First-principles data

[DFT-HSE06] rutile (TiO2), [110], [001] shear strain component = +1.8%: computed E_g = 3.39 eV [lab value: unstrained TiO2 (rutile, P42/mnm): band gap = 3.0 eV]
[GLLB-SC] BaGeF6 in R-3m, rhombohedral: computed E_g = 10.24 eV
[DFT-r2SCAN] Mg4ZnO5 in I4/m, tetragonal, (100) biaxial strain, ε = +1%: computed E_g = 4.03 eV
[WC] Ti2MoRu in Fm-3m: computed E_g = 0.00 eV
[DFT-PBEsol] Ba3AlO in Pm-3m, on the lattice of Ba3InO: computed E_g = 0.00 eV
[DFT-r2SCAN] SnSi2Ge3 in I-4m2, +1% uniaxial strain along [001]: computed E_g = 0.46 eV
[DD-r2SCANH] zincblende CuBr, pressurized to 1 GPa: computed E_g = 1.79 eV [lab value: CuBr (F-43m) at ambient pressure: band gap = 3.0 eV]
[GLLB-SC] ScInGa2N4 in P2/m, monoclinic: computed E_g = 1.88 eV
[DFT-HSE06] Cu2Ga3 in P-3m1, trigonal, ε = +2.25% along [0001], all other strain components zero: computed E_g = 0.00 eV
[DFT-HSE06] CsNaI2 in P4/nmm, tetragonal: computed E_g = 4.30 eV
[r2SCAN+SOC] Nb4Mo3Pt in Pmmm, orthorhombic, (001) biaxial strain, ε = +4.5%: computed E_g = 0.00 eV
[DFT-HSE06] Rb2KInBr4 in P2/m: computed E_g = 3.88 eV
[HISS] In2ZnZrN4 in Pm, monoclinic: computed E_g = 2.43 eV
[TASK] B5P3Sb2 in R3m, +1% biaxial strain in the (0001) plane: computed E_g = 0.41 eV
[r2SCANh] Cs2NaIrCl6 in Fm-3m, cubic, uniaxial [110] strain of +0.8%: computed E_g = 2.82 eV
[SCAN] ReFe4 in I4/mmm, tetragonal: computed E_g = 0.00 eV
[HISS] chalcopyrite MgSnAs2 in I-42d, tetragonal, in the unit cell of CdSnAs2: computed E_g = 1.58 eV
[DFT-HSE06] Cu2PbTe3 in Imm2, orthorhombic: computed E_g = 0.00 eV
[HISS] Au2Zn in Cmc2_1, orthorhombic: computed E_g = 0.00 eV
[DFT-HSE06] Ga2AlPAs2 in I-4m2, tetragonal, (001) biaxial strain, ε = +1.6%: computed E_g = 1.93 eV
[DFT-PBEsol] Rh7Ga in Fm-3m, cubic, uniaxial [001] strain of +1.6%: computed E_g = 0.00 eV
[MS-B86bl] Al7As2Sb5 in R3m: computed E_g = 0.85 eV
[HSE06+D3(BJ)] Zr3Se2 in I4/mmm, tetragonal: computed E_g = 0.00 eV
[DFT (LDA)] Ba2AlVO6 in Fm-3m, cubic, in the unit cell of Sr2AlVO6: computed E_g = 1.46 eV